DFT results

Within ωB97M-V//ωB97X-D3(BJ), the gas-phase silylation Ti(CH3)Cl3 + SiH2Cl2 → Ti(SiHCl2)(CH3)Cl2 + HCl (remark: not checked against measurements) is found to have an enthalpy change from reactants to products at 298 K of 176.6 kJ/mol, a ΔGr at 1 bar and 100 °C of 178.0 kJ/mol, a ΔGr at 1 bar and 200 °C of 179.9 kJ/mol, a ΔGr at 1 bar and 300 °C of 181.9 kJ/mol and a ΔGr at 1 bar and 400 °C of 184.1 kJ/mol.
A nearest-neighbor Ge_Ga–Ti_Ga pair in monoclinic Ga2O3 (charge +1, spin 1/2, on the Ga site with 4 O at a mean 1.84 Å and the Ga site with 6 O at a mean 2.00 Å, about C1 symmetry, nucleus: Ge with 4 O at 1.75 to 1.77 Å, part of the defect, 3.34 Å from the atom with the most spin) was studied in DFT-HSE06 (remark: rough, as it's sensitive to the k-mesh; the isotropic part lacks core polarization), where its smallest-magnitude principal value of the ⁷³Ge hyperfine tensor equals -9.34 MHz, its ⁷³Ge hyperfine principal value A2 (ordered by magnitude) equals -9.42 MHz and its largest-magnitude principal value of the ⁷³Ge hyperfine tensor equals -10.2 MHz.
Within r2SCAN on r2SCAN+rVV10 geometries, an O atom (in C2H3O2; bonded to C, and to Zn of the surface) of reacted acetic acid (split into C2H3O2 (on Zn) and H (on O)) on hydroxylated ZnO(10-10) surface of wurtzite with 3.0 terminal OH, 3.0 bridging OH and 3.0 H2O molecules per nm² (adsorbed at a surface density of 0.75 × 10¹⁴ per cm²) (remark: other products may be lower) is found to have a ground-state QTAIM charge of O of -1.26 e, an atoms-in-molecules (AIM) charge on O with the core vacancy present and its charge counted of -0.75 e and an extra electrons in the adsorbate's Bader volumes with the core hole relative to the ground state (overestimate of charge transfer) of 0.19.
An O atom (bonded to 3 In; 3.64 Å from the defect) at interstitial H (charge -1; as a hydroxyl; nearest metals Ga at 2.3 Å, In at 2.7 Å, Zn at 2.7 Å, In at 2.9 Å and In at 3.0 Å) in amorphous In-Ga-Zn oxide (In:Ga:Zn = 2:1:3) was studied in LAK on r2SCAN geometries (remark: such values missed their lab check; a learned potential made the glass; the structure isn't a minimum in HSE06; it may ionize in a larger cell; metals trap two of the electrons, and in HSE06 such forms are almost never as stable as charge +1; the sign means little, as η is near 1), where its ¹⁷O quadrupolar coupling constant C_Q equals -4.07 MHz.
Within B3LYP-D4/C-PCM, the second transition state in the aqueous cleavage of the Ge-O bond of Ge(OH)F2-OSiH3 (a cluster model of SiGe's oxide) by HF (3 further explicit waters, etchant at 1 mol/L, associative path; at this point: Ge-O forms and H transfer) is found to have an internuclear distance of the scissile Ge–O bond to the leaving group of 1.780 Å, an imaginary frequency magnitude of 82 cm^-1, a germanium–oxygen separation along the forming bond of 2.973 Å and an angle between the forming bond and the leaving-group bond of 173 deg.
The band of the rock of CH3 bonded to Sn (the lower in wavenumber of 2 such; 3 modes per cell) at the reacting site before the step O-SnMe3* + H2O → O-SnMe2(OH)* + CH4 (earlier: SnMe4 binds at O-H and loses Me as CH4) on amorphous InGaZnO4 with a surface OH density of 6.9 nm⁻² (cell covering 1.2 square nanometres) was studied in DFT-PBEsol (remark: not checked against measurements; one small patch, and a learned potential made the glass), where its infrared intensity per cell for polarization perpendicular to the surface equals 2.5 km/mol.
An O atom (bonded to 2 Si at 1.62 to 1.64 Å with an angle of 128°; 4.0 Å from the defect's centre; 1.4 Å into the amorphous SiO2 from the interface at the N face (000-1) of GaN) at an O vacancy (charge +2; 1.3 Å into the amorphous SiO2 from the interface at the N face (000-1) of GaN) in a stack of SiO2 on the polar faces of GaN was studied in PBEsol ΔSCF on HSE06 geometries (remark: atoms' shifts narrowly missed their lab check; one small model of the interface; includes a wider rearrangement of the stack), where its oxygen 1s binding energy minus its average over the interior of the amorphous SiO2 lacking the defect equals 0.76 eV, its O 1s core-level shift in the initial-state approximation, relative to the average for atoms inside the amorphous SiO2 in the absence of the defect equals 1.48 eV and its final-state contribution to the O 1s core-level shift relative to the mean line inside defect-free amorphous SiO2 equals -0.72 eV.
The reaction O-H* + (O)2SiHCl* → (O)3SiH* + HCl (later ligand exchange; following O-H* + SiHCl3 → O-SiHCl2* + HCl and then O-H* + O-SiHCl2* → (O)2SiHCl* + HCl; the grafted Si is bonded to two O of the surface) on hydroxylated alpha-Al2O3 (0001) surface with 15.3 bridging OH groups per square nanometre (cell cross-section 1.37 nm² parallel to the surface) was studied in r2SCAN+rVV10 (remark: the saddle covers only part of the step), where its zero-point energy correction to the activation energy equals -0.03 eV.
Ti(CH3)Cl3 + Si2Cl6 → Ti(SiCl3)(CH3)Cl2 + SiCl4 (silylation, gas phase) was studied in PW6B95-D3(BJ)//ωB97X-D3(BJ) (remark: not checked against measurements), where its activation enthalpy at 298 K relative to the separated reactants on the singlet surface equals 183.8 kJ/mol.
the gas-phase dissociative electron attachment e⁻ + PdMe2(PMe3) → PdMe(PMe3)⁻ + CH3 was studied in B2GP-PLYP-D3(BJ)//ωB97X-D3(BJ) (remark: not checked against measurements), where its Eth (thermochemical, 0 K) equals 0.44 eV.
crystalline germanium (Fd-3m) doped to 1.4×10²¹ cm⁻³ with substitutional selenium (3.12 atomic percent) (neutral dopants arranged periodically, fixed undoped r2SCAN cell, without spin-orbit interaction, Ec evaluated at L) was studied in DFT-r2SCAN (remark: not checked against measurements; its carriers are neither clearly free nor bound), where its Γ-valley offset from the conduction band edge in the undoped material equals -0.062 eV and its conduction valley offset ΔEΔ from the band edge at k/kX = 0.81 in the undoped crystal equals 0.346 eV.
the C54-TiSi2(111) surface step Ti(CH3)Cl3(a) → Ti(CH3)Cl2(a) + Cl(a) (Si-terminated, 8.8 CH3/nm² preadsorbed) (1.36 nm² of surface per periodic cell) was studied in RPBE//rev-vdW-DF2 (remark: the barrier may be too high, as the path starts above the reactants' lowest state; the surface itself rearranges; the layer rearranges into a higher form than its reference, and a lower one may exist; may include a further rebuilding of the surface; it binds differently on the clean surface), where its ΔETS relative to the clean surface (gas-phase reference for both) equals 2.59 eV.
Within r2SCAN+rVV10, the band of the antisymmetric Ge-O stretch of OH bonded to Ge (one mode per cell) at the reacting site before the step Ge-O-H* + Hf(NMe2)4 → Ge-O-Hf(NMe2)3* + HNMe2 (earlier: GeCl4 binds at O-H and loses Cl as HCl, then H2O replaces the grafted group's Cl with OH, releasing HCl (three times)) on hydroxylated (101) face of α-cristobalite SiO2 with 4.9 OH nm⁻² present as single silanols (cell covering 1.6 square nanometres) (remark: not checked against measurements) is found to have an infrared intensity per cell for polarization perpendicular to the surface of 86 km/mol.
Within DFT-r2SCAN, Se_O in YAG (Al5Y3O12) (No. 230) is found to have a closest selenium–aluminum distance, charge state +1 of 2.25 Å, a displacement of Se from the lattice site in charge state +1 of 0.45 Å, a closest selenium–aluminum distance, charge state 0 of 2.19 Å and a displacement of Se from the lattice site in charge state 0 of 0.30 Å.
POF3* on Pt(111) was studied in detailed balance with unit sticking on rev-vdW-DF2 (remark: this method missed its lab check on binding energies), where its log10(kd/s⁻¹) for desorption at 200 °C equals 12.8, its log10(kd/s⁻¹) for desorption at 300 °C equals 13.1 and its log10(kd/s⁻¹) for desorption at 400 °C equals 13.3.
Within r2SCAN ΔSCF on r2SCAN+rVV10 geometries, a surface W atom (bonded to 10 W, and to Cl and Sn of the adsorbate; 0.1 Å above the adsorbate-free surface's top heavy atom; one of 2 alike) beside reacted SnCl4 (split into Sn (on W) and 4 × Cl (on W)) on uncovered (110) face of tungsten (adsorbed at a surface density of 0.88 × 10¹⁴ per cm²) (remark: its lab check passed, but had no case like this; other products may be lower) is found to have a W 4f7/2 BE (vs. EF, one-point calibration to experiment) of 31.22 eV, a tungsten 4f7/2 core-electron binding energy shift (ΔCEBE) from the same level in the substrate of -0.17 eV, a W 4f7/2 initial-state shift vs. the substrate line of -0.06 eV and a final-state contribution to the W 4f7/2 core-level shift relative to the substrate peak of -0.11 eV.